Simulation summary

Within transition-state theory on HSE06-D3(BJ)//r²SCAN+rVV10, the reaction O-WF5* + H2S → O-WF4(SH)* + HF (co-reactant's ligand exchange; following O-H* + WF6 → O-WF5* + HF; the grafted W is bonded to one O of the surface) on α-cristobalite SiO2(101) with a single-silanol density of 4.9 nm⁻² (1.63 nm² cell) (remark: r2SCAN+rVV10 missed its lab check on barriers; a higher saddle may lie on the way) is found to have a log10(k/s⁻¹) from the adsorbed state at 300 °C of 0.1 and a log10(k/s⁻¹) from the adsorbed state at 400 °C of 1.4. Within transition-state theory on HSE06-D3(BJ)//r²SCAN+rVV10, the reaction Si-H* + Ni(acac)2 → Si-Ni(acac)* + Hacac (ligand exchange on a hydrogen-ended surface) on H-terminated Si(100)-(2×1) with one H per dimer atom (1.18 nm² cell) (remark: not checked against measurements; a structure isn't fully relaxed; crowded by its periodic images; its electronic state is in doubt; the products lie above the transition state) is found to have a log10(k/s⁻¹) from the adsorbed state at 100 °C of -5.6, a log10(k/s⁻¹) from the adsorbed state at 200 °C of -1.7, a log10(k/s⁻¹) from the adsorbed state at 300 °C of 0.8 and a log10(k/s⁻¹) from the adsorbed state at 400 °C of 2.6. Within transition-state theory on r²SCAN+rVV10, the reaction N-H* + HfCl4 → N-HfCl3* + HCl (first ligand exchange) on β-phase Si3N4(0001) with surface group densities of 6.0 nm⁻² (NH2) and 6.0 nm⁻² (NH) (1.50 nm² cell) (remark: this method missed its lab check on barriers; a higher saddle may lie on the way; a lower path may exist; the products lie above the transition state) is found to have a log10(k/s⁻¹) from the adsorbed state at 100 °C of 2.3, a log10(k/s⁻¹) from the adsorbed state at 200 °C of 4.5, a log10(k/s⁻¹) from the adsorbed state at 300 °C of 6.0 and a log10(k/s⁻¹) from the adsorbed state at 400 °C of 7.1. Within transition-state theory on HSE06-D3(BJ)//r²SCAN+rVV10 with a ωB97M-V cluster correction, the reaction Si2H5* + H* → SiH2* + SiH4(g) (elimination from an adsorbed fragment; the group's SiH3 leaves with the other site's H, and its Si atom bonds to that site) at neighbouring atoms of two dimers in one row (Ge-Si2H5 and Ge-H) on otherwise H-passivated Ge(001)-2×1 surface (2.56 nm² cell) (remark: not checked against measurements; a lower path may exist) is found to have a log₁₀ of the first-order rate constant for barrier crossing at 300 °C, in s⁻¹ of -7.7, a log₁₀ of the first-order rate constant for barrier crossing at 400 °C, in s⁻¹ of -4.5 and a log₁₀ of the first-order rate constant for barrier crossing at 500 °C, in s⁻¹ of -2.1.